| crystal | symmetry | case | functional | softest optical mode frequency at q = 0 (negative if unstable) [cm⁻¹] |
|---|---|---|---|---|
| Ti3MoC3N | #160 | - | PET-OMat-S (machine-learned potential) | 121.2 |
| IrRhCdPb | F-43m | on the lattice of IrRhCdGa | PET-OMat-S (machine-learned potential) | 147.7 |
| ordered Sr0.5Ca0.5Mg2GaSn | #38 | - | r2SCAN | 75.07 |
| Cu2Sn2AsBiSb2 | #5 | - | PET-MAD-S 1.6 (machine-learned potential) | 43.07 |
| Sr2Bi2O7 | Imma | +0.5% biaxial strain in the (010) plane | HSE06 | 51.63 |
| ordered Hf2Nb2Al0.5In0.5 | #65 | - | PET-OMat-S (machine-learned potential) | 73.48 |
| PbSn5S6 | #12 | - | r2SCAN | -83.58 |
| ZnHgSe2 | Cm | +2% uniaxial strain along [001] | r2SCAN | 16.63 |